{"formula": "Ti4GePN2", "sg": "P-6m2", "xc": "GGA-PBEsol", "cell volume per atom [Å3/atom]": 12.2}
{"formula": "Ba2O6SeZn", "sg": "Fm-3m", "xc": "GW (G₀W₀@r²SCAN)", "calculated bandgap [eV]": 1.35}
{"formula": "CsRb3Cl8", "sg": "Cm", "xc": "GGA-PBEsol", "remark": "doubtful", "average electron effective mass [m_0]": 1.50}
{"formula": "Au3Bi2Ge", "sg": "I4/mmm", "xc": "OFR2", "electronic DOS in a window of about ±0.2 eV centered on the Fermi energy [states/eV per atom]": 0.437}
{"formula": "AgPt2Zr", "sg": "I4/mmm", "xc": "PET-OMat-S (machine-learned potential)", "formation energy from the elements [eV per atom]": -0.76}
{"formula": "AuY2Zn", "sg": "P4/mmm", "xc": "r²SCAN", "remark": "without LO-TO splitting", "highest-frequency Γ mode without LO–TO splitting [1/cm]": 170}
{"formula": "LaPtNiZn", "sg": "R3m", "xc": "GGA-PBEsol", "remark": "doubtful: differences from other cells or methods may come from unequal k-meshes, smearings or other settings", "softest optical mode frequency at q = 0 (negative if unstable) [1/cm]": 79.52}
{"formula": "Ni5Sn", "sg": "C2/m", "xc": "PET-OMat-S (machine-learned potential)", "softest optical mode frequency at q = 0 (negative if unstable) [1/cm]": 110.7}
{"formula": "GeRh3Y2", "sg": "R-3m", "xc": "WC", "electronic DOS in a window of about ±0.4 eV centered on the Fermi energy [states/eV per atom]": 0.531}
{"formula": "Lu3Ni2O6", "sg": "I4/mmm", "xc": "GGA-PBEsol", "formation energy from the elements [eV per atom]": -2.55}
{"formula": "Ba2O8Ti3", "sg": "C2/m", "xc": "GGA-PBEsol", "⟨ε∞⟩": 4.912, "zero-frequency electronic refractive index (directional average)": 2.216}
{"formula": "AuPdSn", "sg": "P4/nmm", "xc": "GGA-PBEsol", "ρλ product along [001] [10⁻¹⁶ Ω m²]": 9.697}
{"formula": "MnPd2", "sg": "Immm", "xc": "OFR2", "remark": "not the ground state", "electronic DOS in a window of about ±0.2 eV centered on the Fermi energy [states/eV per atom]": 0.589, "mean magnitude of the group velocity on the Fermi surface [10⁵ m/s]": 4.767, "spin polarization around the Fermi energy [%]": -9.91, "maximum site-projected spin moment [Bohr magnetons]": 3.971, "experimental value": "MnPd2 (orthorhombic, Pnma): ordered moment 4 μB (powder, for Mn, sample with 32 at% Mn, neutron diffraction)"}
{"formula": "Ni3O4", "sg": "Cmmm", "xc": "HSE", "remark": "not the ground state; doubtful: it relaxed to a cell whose proportions differ from the given one's by over 8%", "formation energy from the elements [eV per atom]": -0.62}
{"formula": "Al2SiZr", "sg": "I4/mmm", "xc": "SevenNet-l3i5 (machine-learned potential)", "softest optical mode frequency at q = 0 (negative if unstable) [1/cm]": -94.06}
{"formula": "Sc2SnSb", "sg": "R-3m", "xc": "r²SCAN", "cell volume per atom [Å3/atom]": 25.5}